Computed values

With MACE-MPA-0 (machine-learned potential), we obtain for IrCoGe2 [P21] a formation energy of -0.19 eV per atom. Calculations on the (10-10) facet of w-BN [P63mc] (film 11.0 angstroms in thickness) with DFT-PBEsol yield an electron affinity of 2.56 eV. Experiment gives BN (cubic, F-43m) an electron affinity of -0.3 eV. Calculations on SnPb2Si3Ge6 [P31m] with MACE-MPA-0+D3(BJ) (machine-learned potential) yield a bulk modulus of 59 GPa. Calculations on orthorhombic GeSi5 [Imm2] with r2SCAN+rVV10 yield a calculated widest gap near the Fermi level of 0.801 eV and a calculated gap between filled and empty levels of 0.801 eV. With DFT-PBEsol, we obtain for a neutral vacant carbon site in tetragonal Si7C [P-4m2] (cell size N_atoms = 32) a density of states within about 0.4 eV of the Fermi level of 0.115 states/eV per atom. With DFT (LDA), we obtain for N substituting for O in OsO3 [Pm-3m] (1 in 24) a density of states within about 0.4 eV of the Fermi level of 0.360 states/eV per atom. With DFT-PBE, we obtain for neutral antisite gallium on the scandium sublattice (6-fold site) in monoclinic GaScO3 (gallium scandium oxide) [Cm] (cell size N_atoms = 30) a mean outward shift of the defect site's first shell of neighbours of -0.075 Å and a largest shift of a host atom of 0.103 Å. With PET-MAD-S 1.6+D3(BJ) (machine-learned potential), we obtain for β-Sn3N4 [P63/m] a volume of 16.6 Å³ per atom.